Calculated properties

formula	space group	theory	result
Au2GaMg8	C2/m	r2SCAN	G-modulus 27.0 GPa; modulus of elasticity in tension 69.6 GPa; Poisson's ratio 0.29; mass per unit volume 5.00 g/cc; modulus of hydrostatic compression 54.2 GPa; universal anisotropy index (5G_V/G_R + K_V/K_R − 6) 1.1
C11H11NO4	P21	r²SCAN+rVV10	electron effective mass along b 1.4 m_e; m_e* at 2° from a 4.3 m_e; electron effective mass along a direction 2° from the reciprocal axis c* 31 m_e
La5PS4	I4/mmm	r²SCAN+rVV10	bulk elastic modulus 86 GPa
YMgPd5As2	P4/mmm	r2SCAN	number of electrons in occupied 4d states per Y atom 1.9; band center ε_4d − E_F of occupied Y states -3.28 eV; number of electrons in occupied 4d states per Pd atom 9.4; band center ε_4d − E_F of occupied Pd states -3.28 eV; number of electrons in occupied 4s states per As atom 1.5; band center ε_4s − E_F of occupied As states -12.53 eV
C9H7ClN2O2	P-1	r²SCAN+rVV10	m_e* at 10° from a 2.2 m_e; electron m* at 6° relative to the c axis 9.2 m_e
AmFrHgSe3	Cmcm	r²SCAN+rVV10	Am-site μ_spin magnitude (incl. SOC) 5.81 Bohr magnetons; total spin mag. moment incl. SO coupling 5.85 μB per formula unit
As4Sn3	P-43m	r²SCAN+rVV10 shifted to the HSE06 gap	α_dir(589 nm) 27 per μm; limiting efficiency of a 0.5-micrometre-thick solar cell based on the direct absorption spectrum 28.9 %
C17H20F2N4O3S	P1	r²SCAN+rVV10	elastic stiffness C11 19.1 GPa; elastic stiffness C12 9.0 GPa; elastic stiffness C13 9.5 GPa; elastic stiffness C22 31.8 GPa; elastic stiffness C23 19.2 GPa; elastic stiffness C33 27.3 GPa
NbPtGa2	P4/mmm	r2SCAN	mean Nb Bader volume 14.2 Å^3; mean Pt Bader volume 20.8 Å^3; mean Ga Bader volume 13.6 Å^3
BaOsO5	Imm2	r²SCAN + spin-orbit coupling	spin splitting ΔE_VB 0.00 meV; spin splitting of the conduction band 30 meV; CB spin-splitting coefficient α 0.11 eV Å
BIr3Mg3Zn2	P-62m	r2SCAN	number of electrons in occupied 5d states per Ir atom 8.3; band center ε_5d − E_F of occupied Ir states -2.93 eV; number of electrons in occupied 3d states per Zn atom 10; band center ε_3d − E_F of occupied Zn states -7.78 eV; number of electrons in occupied 2p states per B atom 2.7; band center ε_2p − E_F of occupied B states -4.87 eV
Ag2Ga9Mg3	Immm	r2SCAN	elastic stiffness C11 88.9 GPa; elastic stiffness C12 74.3 GPa; elastic stiffness C13 54.7 GPa; elastic stiffness C22 94.7 GPa; elastic stiffness C23 32.2 GPa; elastic stiffness C33 105 GPa
K3LiPa2Se6	C2/m	r²SCAN+rVV10	mean energy of the filled selenium 4p states measured from the valence band edge -2.91 eV
LuSCl	Pmmn	r²SCAN+rVV10	average QTAIM charge of Lu 2.05 e; average QTAIM charge of S -1.32 e; average QTAIM charge of Cl -0.73 e
Ac2O7Pu2	Fd-3m	r2SCAN	electron DOS effective mass 8.8 m_e; N_C (300 K) 6.6e+20 per cm³; spacing of the two lowest conduction bands in the spin channel of the CBM 0.04 eV; energy of the opposite-spin conduction band minimum above the CBM 0.29 eV; hole effective mass 14 m_e; density of states effective mass of holes 9.6 m_e
Cs2O8P2U	P-3m1	r²SCAN+U	electron DOS effective mass 11 m_e; N_C (300 K) 8.7e+20 per cm³; spacing of the two lowest conduction bands in the spin channel of the CBM 0.01 eV; energy of the opposite-spin conduction band minimum above the CBM 0.76 eV; hole effective mass 9.7 m_e; density of states effective mass of holes 5.1 m_e